DFT results

When a (211)-oriented cubic Laves phase Mo2Zr surface is calculated with DFT-r2SCAN, the work function Φ is 3.8 eV. When the (11-2) surface of Tc3Ni7 (space group C2/m) is calculated with the study of a molecule's splitting in DFT (r²SCAN, on a path from the gas that only a learned potential relaxed) (remark: on (11−2)), the r²SCAN barrier height Eb for dissociative chemisorption of gaseous H2 is 0 eV.